Computed values

(11-20) MnCuGa surface [P-6m2, #187], 10.2 Å film | BEEF-vdW (remark: doubtful: it includes the strain energy of another functional's geometry) | γ_surf: 1.34 J m⁻²
(110) rock-salt NpSe surface, 10.1 Å film | DFT-r2SCAN (remark: doubtful: it includes the strain energy of another functional's geometry) | γ_surf: 0.67 J m⁻²
(110) SrBiBS4 surface [C2/m, #12], 11.2 Å film | r2SCAN+D3(BJ)-ATM+SOC (remark: doubtful: it includes the strain energy of another functional's geometry) | γ_surf: 0.45 J m⁻²
(101) BeCu2I4 surface [I-42m, #121], 5.3 Å film | DFT-r2SCAN | γ_surf: 0.12 J m⁻²